Crystal & Case & Method & Remark & Result \\
\hline
gaseous Ta(NtBu)Br2 & name: dibromo(tert-butylimido)tantalum & ωB97M-V//ωB97X-D3(BJ) & a ground state's spin is unsure; spin-contaminated & ΔE for anion relaxation from the neutral equilibrium structure -0.04 eV \\
gaseous TiCpF2 & name: (cyclopentadienyl)difluorotitanium & ωB97M-V//ωB97X-D3(BJ) & a ground state's spin is unsure; spin-contaminated & ΔE for anion relaxation from the neutral equilibrium structure -0.22 eV \\
gaseous IrF3(OH) & name: trifluoro(hydroxo)iridium & ωB97M-V//ωB97X-D3(BJ) & - & ΔE for anion relaxation from the neutral equilibrium structure -0.32 eV \\
gaseous GaI & name: gallium monoiodide & ωB97M-V//ωB97X-D3(BJ) & - & ΔE for anion relaxation from the neutral equilibrium structure -0.18 eV \\
gaseous La(SH) & name: (sulfanyl)lanthanum & ωB97M-V//ωB97X-D3(BJ) & spin-contaminated & ΔE for anion relaxation from the neutral equilibrium structure -0.05 eV \\
gaseous TaI & name: tantalum monoiodide & ωB97M-V//ωB97X-D3(BJ) & a ground state's spin is unsure; not a one-electron transition, so may not be a spectrum's first strong band & ΔE for anion relaxation from the neutral equilibrium structure -0.14 eV \\
gaseous NFCl & name: chlorofluoronitrogen & ωB97M-V//ωB97X-D3(BJ) & a ground state's spin is unsure & E_anion(relaxed, weakly bound fragments) − E_anion(neutral geometry) -0.44 eV \\
gaseous MoCl4(OiPr) & name: tetrachloro(isopropoxo)molybdenum & ωB97M-V//ωB97X-D3(BJ) & - & ΔE for anion relaxation from the neutral equilibrium structure -0.57 eV \\